{"formula": "CoC4N2H4Cl2", "sg": "Cmmm", "xc": "hybrid DFT (HSE06)", "remark": "doubtful: it includes the strain energy of another functional's geometry", "ΔE_f [eV per atom]": -0.27}
{"formula": "NiTaNb2W4", "sg": "C2/m", "xc": "DFT (PBEsol)", "ΔE_f [eV per atom]": 0.05}
{"formula": "ordered Hf0.5Ti1.5Sn", "sg": "P-3m1", "case": "43% unlike-species pairs, P-3m1 ordering", "xc": "PET-MAD-S 1.6 (machine-learned potential)", "ΔE_f [eV per atom]": -0.32}
{"formula": "In4SnSe7", "sg": "P-3m1", "xc": "hybrid DFT (HSE06)", "remark": "doubtful: it includes the strain energy of another functional's geometry", "ΔE_f [eV per atom]": -0.54}
{"formula": "HfTi2SrO6", "sg": "P4/mmm", "xc": "r²SCAN+rVV10", "remark": "doubtful: it includes the strain energy of another functional's geometry", "ΔE_f [eV per atom]": -3.06}
{"formula": "MoPbF6", "sg": "P312", "xc": "DFT (LDA)", "remark": "doubtful: it includes the strain energy of another functional's geometry", "ΔE_f [eV per atom]": -2.52}
{"formula": "HfPd3Si4", "sg": "Pm", "xc": "PET-OMat-S (machine-learned potential)", "ΔE_f [eV per atom]": -0.40}
{"formula": "Ba3SiAlSn2", "sg": "Imm2", "xc": "BEEF-vdW", "ΔE_f [eV per atom]": -0.52}
{"formula": "AsSb3S3Te3", "sg": "Pm", "xc": "HSE06+D3(BJ)", "remark": "doubtful: it includes the strain energy of another functional's geometry", "ΔE_f [eV per atom]": -0.11}
{"formula": "CeMn3B2", "sg": "P6/mmm", "xc": "PET-OMat-S (machine-learned potential)", "ΔE_f [eV per atom]": -0.34}
{"formula": "AgSi2As3", "sg": "Cc", "xc": "WC", "remark": "doubtful: it includes the strain energy of another functional's geometry", "ΔE_f [eV per atom]": 0.05}
{"formula": "Cd3Be2Te5", "sg": "Imm2", "xc": "DFT (r2SCAN)", "ΔE_f [eV per atom]": -0.48}
{"formula": "Ga2Ag2ScSr", "sg": "P-3m1", "xc": "hybrid DFT (HSE06)", "ΔE_f [eV per atom]": -0.45}
{"formula": "RhAs", "sg": "P63/mmc", "xc": "DFT (PBEsol)", "ΔE_f [eV per atom]": -0.41}
{"formula": "Zr5C4O", "sg": "R-3m", "xc": "optB88-vdW", "remark": "doubtful: it includes the strain energy of another functional's geometry", "ΔE_f [eV per atom]": -1.42}
{"formula": "RuCrMo2N4", "sg": "P3m1", "xc": "SevenNet-0 (machine-learned potential)", "ΔE_f [eV per atom]": -0.13}